Computed values

Task: estimate the r2SCAN result for RuCu3Ni2Pt2 (space group Fmmm, No. 69).
Answer: density of states within about 0.4 eV of the Fermi level 1.061 states/eV per atom, highest zone-centre vibration of the computed cell 271.6 cm⁻¹ and energy of mixing from PtNiCu2 and PtNiRu2 in the P4/mmm structure 41.34 meV/atom

Q: What does PET-OMAD-S (machine-learned potential) give for TiMgN2 (space group Pmmn, No. 59) (remark: without LO-TO splitting)?
A: The highest zone-center phonon frequency is 864 cm-1.

Q: What does PBEsol give for MnP-type nickel monosilicide (space group Pnma, No. 62) (+1% equibiaxial strain in (100))?
A: The lowest optical phonon at the zone centre (negative if imaginary) is 151.0 cm⁻¹.

Q: What does B1WC give for LiIrTe2 (space group P-3m1)?
A: The volume is 21 Å³/atom.

Task: estimate the PBEsol+D3 result for trigonal barium disilicide (-1.5% equibiaxial strain in (0001)).
Answer: density of states within about 0.2 eV of the Fermi level 0.340 states/eV per atom, mean Fermi velocity 6.105 10⁵ m/s, energy relative to the unstrained cell 4.682 meV/atom and mean in-plane stress, positive in tension -2.196 GPa

Q: What does r2SCAN give for ZnMg2O3 (space group C2/m, No. 12)?
A: The lattice constant a is 5.180 Å, the lattice constant b is 8.968 Å, the lattice constant c is 5.172 Å, the density is 4.752 g/cm³, the mean distance to the nearest neighbour is 2.100 Å and the β of the conventional cell is 109.5 °.

Task: estimate the r2SCAN+rVV10 result for Ni2Al3 (space group Immm, No. 71) (-1% equibiaxial strain in (100)).
Answer: theoretical band gap 0.0 eV

Task: estimate the rVV10 result for Na2ScO6I (space group R-3) (remark: doubtful).
Answer: hole mass (harmonic mean over directions) 4.092 m_e